When Ca2PdNi3As4 (space group P-4m2) is calculated with LDA, the density of states within about 0.4 eV of the Fermi energy is 0.565 states/eV per atom.